Calculated properties

Si(100)-(2×1) passivated with one H per dimer atom (two per dimer), etch step (*O)(*Si)(*SiH)SiF + HF(g) → (*O)(*Si)SiF2 + *SiH2 (HF breaking the Si-Si dimer bond; O inserted in one of its back bonds), 1.18 nm² slab cell; HSE06-D3(BJ)//r2SCAN+rVV10 (remark: not checked against measurements); E_ads of the reactant prior to reaction (more negative = stronger binding): -0.31 eV; reaction energy from the separated reactants to the product: -1.73 eV
α-cristobalite SiO2(101) with 4.9 single silanols per nm², reaction O-Hf(NEtMe)3* + Me2NNH2 → O-Hf(NEtMe)2(NHNMe2)* + HNEtMe (co-reactant's ligand exchange; following O-H* + Hf(NEtMe)4 → O-Hf(NEtMe)3* + HNEtMe; the grafted Hf is bonded to one O and one OH of the surface), 1.63 nm² cell; HSE06-D3(BJ)//r2SCAN+rVV10 (remark: not checked against measurements); adsorption energy before reaction, E(adsorbed) − E(separated): -1.07 eV; reaction energy after desorption of the gaseous product, relative to the separated reactants: -0.10 eV; ΔE_rxn from the separated reactants to the separated products, at the most favourable site found: -0.39 eV; ΔE_rxn from the separated reactants to the adsorbed products, prior to desorption: -0.15 eV; energy required to desorb the gaseous product: 0.05 eV